Q: What does ωB97M-V/SMD//B3LYP-D4 give for the fifth transition state in the aqueous oxidation of the Ge-Si bond of Ge(SiH3)2(OH)-SiH3 (a cluster model of SiGe) by H2O2 with F⁻ (3 further explicit waters, etchant at 1 mol/L, its parts already together, multistep oxidation; at this point: Ge-O forms, O-O breaks and 3 H transfers)?
A: The Wiberg bond index (WBI) for the Ge-Si bond to the departing group is 0.30, the IAO charge on the central Ge atom is 0.09 e, the charge of the departing Si atom in the intrinsic atomic orbital basis is 0.88 e and the Wiberg bond index (WBI) for the incipient Ge–O bond is 0.14.

Q: What does ωB97M-V/SMD//B3LYP-D4 give for the intermediate in the aqueous oxidation of the Ge-Si bond of Ge(OH)2-Si on an edge of a ten-atom cage cut from silicon and capped with H, as on a (100) face, with Si elsewhere (a cluster model of SiGe) by peracetic acid (3 further explicit waters, etchant at 1 mol/L, multistep oxidation; at this point: with the bond whole)?
A: The Wiberg bond index (WBI) for the Ge-Si bond to the departing group is 0.83, the IAO charge on the central Ge atom is 0.77 e and the charge of the departing Si atom in the intrinsic atomic orbital basis is 0.39 e.

Task: estimate the ωB97M-V/SMD//B3LYP-D4 result for aqueous Ge(OH)-Si at a corner of a ten-atom cage cut from silicon and capped with H, as on a (111) face, with Si elsewhere (reactant state, dash marks the bond to be attacked).
Answer: Wiberg bond index (WBI) for the Ge-Si bond to the departing group 0.97, IAO charge on the central Ge atom 0.35 e, charge of the departing Si atom in the intrinsic atomic orbital basis 0.27 e, HOMO eigenvalue -9.034 eV and orbital energy of the possibly diffuse LUMO 0.162 eV

Q: What does ωB97M-V/SMD//B3LYP-D4 give for the intermediate in the aqueous oxidation of the Ge-Si bond of GeH2(OH)-SiH3 (a cluster model of SiGe) by H2O2 with F⁻ (3 further explicit waters, etchant at 1 mol/L, its parts already together, multistep oxidation; at this point: with the bond whole)?
A: The Wiberg bond index (WBI) for the Ge-Si bond to the departing group is 0.86, the IAO charge on the central Ge atom is 0.52 e and the charge of the departing Si atom in the intrinsic atomic orbital basis is 0.63 e.